Calculated properties

According to HSE06, the orthorhombic CdCl<sub>2</sub> (0 0 1) surface in Pnnm, No. 58 (7.8 Å thick film) has an IP of 8.66 eV.
According to PBE, the B2 CoFe (1 1 0) surface in Pm-3m, No. 221 (7.9 Å thick film) (remark: doubtful: it includes the strain energy of another functional's geometry) has a surface energy γ of 2.27 J/m².
At the revPBE level, the rock salt ZrN (0 0 1) surface (18.2 Å thick film) (remark: doubtful: it includes the strain energy of another functional's geometry) shows a surface energy γ of 1.10 J/m².
According to r2SCAN+D4, an ultrathin sheet of rhombohedral Sb<sub>2</sub>S<sub>3</sub> in R-3m, No. 166 (N = 2 layers) has a CBM depth below vacuum of 5.05 eV.
According to PBE+D3(BJ), an ultrathin sheet of 3R-WS<sub>2</sub> in R3m, No. 160 (N = 5 layers) has a mean NN distance of 2.408 Å, a thickness d from the bottommost to the topmost atom of 27.36 Å and a mean interlayer distance of 6.052 Å.
At the r²SCAN level, a sheet of FeI2 in P-3m1 (4 layers) (remark: not the ground state) shows a work function Φ of 4.99 eV.
At the PBEsol level, Mg6GaSb in Pmm2 shows a DOS within ~0.4 eV of E<sub>F</sub> of 0.437 states/eV per atom.
At the PET-OMat-S+D3(BJ) (machine-learned potential) level, Te on the Cl site in orthorhombic CaCl<sub>2</sub> in Pnnm, No. 58 (on 1 of 16 sublattice sites) shows a ΔE<sub>sub</sub> of 3.91 eV.
According to rev-vdW-DF2, monoclinic Sn<sub>3</sub>GeO<sub>4</sub> in P2<sub>1</sub>, No. 4 has a formation enthalpy of -1.33 eV atom⁻¹.
According to r²SCAN, the (010) surface of GaAl2Bi3 in Imm2 (13.5 Å film) has a mean NN distance of 2.747 Å, a distance between the top and bottom atomic planes of the slab of 11.85 Å and a closest atom–atom distance of 2.728 Å.
At the mBJ level, orthorhombic AlTaO<sub>4</sub> in Cmmm, No. 65 shows an electron effective mass of 1.07 m₀.
At the PBE level, a film with its surfaces parallel to the (0001) planes of Ru (ca. 9 Å thick, outermost ruthenium exchanged for nickel) shows a calculated energy gap of 0.00 eV.
According to PET-MAD-S 1.6+D3(BJ) (machine-learned potential), hexagonal InGaSe<sub>2</sub> in P6<sub>3</sub>mc, No. 186 has a mean atomic volume of 26.9 Å3/atom.
At the PBE level, the monoclinic In<sub>2</sub>Te<sub>2</sub>S (0 1 0) surface in Cm, No. 8 (4.3 Å thick film) shows a CBM depth below vacuum of 3.78 eV.
According to r²SCAN, the antifluorite Na<sub>2</sub>S (1 1 1) surface in Fm-3m, No. 225 (3.8 Å thick film) has a surface energy γ of 0.30 J/m².
According to GFN1-xTB (tight binding), vanadium on the Nb site in a sheet of NbWS<sub>4</sub> (on 1 of 6 sublattice sites) has a DOS within ~0.4 eV of E<sub>F</sub> of 0.574 states/eV per atom.
According to LDA, Sb substituting for Sn in SnCSi6 in R3m (1 in 4) (remark: doubtful: it includes the strain energy of another functional's geometry) has a ΔE<sub>sub</sub> of 0.31 eV.
At the HSE06 level, monoclinic ZnWO<sub>4</sub> shows a calculated energy gap of 4.27 eV.
According to PBEsol, a film with its surfaces parallel to the (110) planes of Au (ca. 9 Å thick, outermost gold exchanged for copper) has a work function Φ of 4.59 eV.
According to SevenNet-0+D3(BJ) (machine-learned potential), monoclinic SnSi<sub>3</sub>O<sub>8</sub> in C2/m, No. 12 has a mean atomic volume of 8.9 Å3/atom.
At the LDA level, an ultrathin sheet of monoclinic TaSnS<sub>4</sub> in P2/m, No. 10 (N = 2 layers) shows a DOS within ~0.2 eV of E<sub>F</sub> of 0.400 states/eV per atom.
According to PBE, Ga on the Si site in tetragonal WSi<sub>2</sub> in I4/mmm, No. 139 (on 1 of 18 sublattice sites) has an a-axis lattice constant of 3.230 Å, a c-axis lattice parameter of 7.908 Å, a mean dopant-site bond length (CN = 10) of 2.660 Å and an atomic volume change ΔΩ/Ω<sub>0</sub> of 0.696 %.
At the mBJ level, triclinic YLuSiGeO<sub>7</sub> in P1, No. 1 shows an electron effective mass of 0.58 m₀.
At the PBEsol level, Ni on the vanadium site in tetragonal V<sub>2</sub>H in I4<sub>1</sub>/amd, No. 141 (12.5% Ni substitution) shows a DOS within ~0.4 eV of E<sub>F</sub> of 0.687 states/eV per atom.